Zr3Ta3In2 [I4mm]
functional: MACE-MPA-0 (machine-learned potential)
lowest optical-branch frequency at the BZ center (negative for an imaginary mode): 74.77 cm-1

Y2MnPt3Si4 [P-4m2]
functional: SevenNet-0 (machine-learned potential)
lowest optical-branch frequency at the BZ center (negative for an imaginary mode): 51.03 cm-1

Ti3RuZn2 [P4/mmm]
functional: DFT-PBEsol
lowest optical-branch frequency at the BZ center (negative for an imaginary mode): 113.5 cm-1

VAu3 [I4/mmm]
functional: DFT-PBEsol
remark: not the ground state
lowest optical-branch frequency at the BZ center (negative for an imaginary mode): 92.91 cm-1

BaEuIrZn6 [P3m1]
functional: DFT-r2SCAN
lowest optical-branch frequency at the BZ center (negative for an imaginary mode): 47.61 cm-1

C5H11NO2 [P2_1/c], pressure: 2 GPa
functional: MACE-MPA-0+D3(BJ) (machine-learned potential)
lowest optical-branch frequency at the BZ center (negative for an imaginary mode): 35.00 cm-1

TaAg2Al5 [I4/mmm]
functional: PET-OMat-S (machine-learned potential)
lowest optical-branch frequency at the BZ center (negative for an imaginary mode): 74.07 cm-1

FePd3Ni2 [Cmmm]
functional: DFT-PBEsol
lowest optical-branch frequency at the BZ center (negative for an imaginary mode): 133.9 cm-1

Hg3Zn3S2Se4 [P3m1]
functional: Stillinger-Weber (force field)
lowest optical-branch frequency at the BZ center (negative for an imaginary mode): 27.89 cm-1

C12H14N4O6Zn [P-1], at 1 GPa
functional: r²SCAN+D3(BJ)
lowest optical-branch frequency at the BZ center (negative for an imaginary mode): 39.17 cm-1

MgCd3SeTe3 [Cm]
functional: PET-OMAD-S+D3(BJ) (machine-learned potential)
lowest optical-branch frequency at the BZ center (negative for an imaginary mode): 23.17 cm-1

AgP3O8 [C2/m]
functional: DFT-PBEsol
lowest optical-branch frequency at the BZ center (negative for an imaginary mode): -66.32 cm-1
mean clamped-ion dielectric constant: 2.970
energy at which optical absorption first reaches 10 per micrometre: 5.899 eV
optical reflectance for 589 nm light: 7.950 %
index of refraction at 589 nm: 1.785
k (589 nm): 0.000

KrF3 [P2_1/c], pressure: 0.5 GPa
functional: HSE06+D3(BJ)
lowest optical-branch frequency at the BZ center (negative for an imaginary mode): 29.55 cm-1

C12H4N4S3 [Pna2_1], pressure: 3 GPa
functional: MACE-MPA-0+D3(BJ) (machine-learned potential)
lowest optical-branch frequency at the BZ center (negative for an imaginary mode): 20.43 cm-1

Ga4PAsSb2 [Cm]
functional: PET-OMat-S (machine-learned potential)
lowest optical-branch frequency at the BZ center (negative for an imaginary mode): 39.38 cm-1

BaSrCl4 [P4/mmm]
functional: DFT (LDA)
lowest optical-branch frequency at the BZ center (negative for an imaginary mode): 73.57 cm-1

Bi4P4Se8TeS3 [Pm]
functional: PET-MAD-S 1.6+D3(BJ) (machine-learned potential)
lowest optical-branch frequency at the BZ center (negative for an imaginary mode): -138.0 cm-1

RbCrS2O8 [P-3]
functional: DFT-PBEsol
lowest optical-branch frequency at the BZ center (negative for an imaginary mode): 70.42 cm-1

LaPd2Al2 [P4/nmm], biaxially strained by +1.5% in the (001) plane
functional: DFT-r2SCAN
lowest optical-branch frequency at the BZ center (negative for an imaginary mode): 42.81 cm-1

Rb2K2MgP2 [R-3m]
functional: DFT-PBEsol
lowest optical-branch frequency at the BZ center (negative for an imaginary mode): 42.59 cm-1

PdAuSb4 [P4/mmm]
functional: DFT-r2SCAN
lowest optical-branch frequency at the BZ center (negative for an imaginary mode): 61.65 cm-1

IrCo4Al5 [P4/mmm]
functional: DFT-HSE06
lowest optical-branch frequency at the BZ center (negative for an imaginary mode): 90.96 cm-1

Sr2PdH4 [I4/mmm]
functional: DFT-PBEsol
lowest optical-branch frequency at the BZ center (negative for an imaginary mode): 92.38 cm-1

Ga2AlN2P [Imm2]
functional: DFT-PBEsol
lowest optical-branch frequency at the BZ center (negative for an imaginary mode): 148.9 cm-1
energy at which optical absorption first reaches 10 per micrometre: 2.918 eV
optical reflectance for 589 nm light: 26.02 %
index of refraction at 589 nm: 3.071
k (589 nm): 0.178
index of refraction at 193 nm: 2.452